Simulation summary

We ran hybrid DFT (HSE06) on SnNiF₆ (R-3, no. 148) (at 5 GPa) (remark: without LO-TO splitting) and found that its maximum zone-center phonon frequency (no LO-TO splitting) is 636 cm-1.
We ran GFN1-xTB (tight binding) on NiCo₂RuSi₈ (P4/mmm, no. 123) (+3% biaxial strain in the (001) plane) and found that its atomic volume is 14.8 Å^3/atom.
We ran DFT (PBEsol) on In₄SbP₃ (Pm-3m, no. 221) (on the lattice of In4SbAs3) and found that its mean density of states in a window of roughly ±0.2 eV centred on EF is 0.613 states/eV per atom.
We ran DFT (r2SCAN) on MgPbSeTe (R3m, no. 160) and found that its heat of formation is -0.86 eV atom⁻¹.
When ZnPt₂Rh (Cmmm, no. 65) (-3% biaxial strain in the (001) plane) is calculated with DFT-LDA, the lowest zone-centre optic mode frequency (negative when imaginary) is 71.72 cm-1.
We ran PBEsol+DMFT on Al₃Fe₂Mn (P4/mmm, no. 123) (at 8 GPa) and found that its calculated Eg is 0.00 eV.
We ran DFT (r2SCAN) on SnK₂SeTe (P2₁/m, no. 11) and found that its orientationally averaged effective hole mass (harmonic average) is 0.453 m_0 and its highest Γ-point phonon frequency of the simulation cell is 221.0 cm-1.
We ran MS-PBEl on Co₃CaB₂ (P6/mmm, no. 191) and found that its heat of formation is -0.24 eV atom⁻¹.
We ran vdW-DF3-opt2 on Mg₄HgSe₄Te (Imm2, no. 44) and found that its atomic volume is 28.4 Å^3/atom.
We ran DFT-LDA on CdHfO3 (R-3) and found that its lowest zone-centre optic mode frequency (negative when imaginary) is 114.0 cm-1.
We ran vdW-DF2 on Sc₂CF₂ (R-3m, no. 166) (+2.25% biaxial strain in the (0001) plane) and found that its calculated Eg is 1.12 eV.
We ran EAM (force field) on Al₅Cu₃ (Pmm2, no. 25) and found that its atomic volume is 15.1 Å^3/atom.